Simulation summary

Formula & Space group & System & Functional & Result \\
\hline
Hf$_{2}$GaSb$_{3}$ & P$\bar{4}$m2 & at 1.5 GPa & HISS & minimum optical phonon frequency ω$_{min}$ at the Γ point (imaginary modes negative) 82.01 cm-1 \\
V$_{3}$Al$_{4}$ & Immm & - & PBEsol & minimum optical phonon frequency ω$_{min}$ at the Γ point (imaginary modes negative) -122.6 cm-1 \\
K$_{2}$ZrTeO$_{6}$ & Fm$\bar{3}$m & - & r2SCAN & minimum optical phonon frequency ω$_{min}$ at the Γ point (imaginary modes negative) 143.6 cm-1; mean electronic dielectric constant ε$_{∞}$ 3.955; static refractive index n(0) averaged over directions 1.989; Δn (n$_{e}$ − n$_{o}$) 0.000 \\
TiSi$_{3}$C$_{4}$ & Pmm2 & +0.5% biaxial strain in the (001) plane & PBEsol & minimum optical phonon frequency ω$_{min}$ at the Γ point (imaginary modes negative) 192.3 cm-1; mean electronic dielectric constant ε$_{∞}$ 10.28; static refractive index n(0) averaged over directions 3.206 \\